compound  space group  theory  calculated band gap [eV]
Ge5S4Te  R-3m  DFT-PBEsol  0.00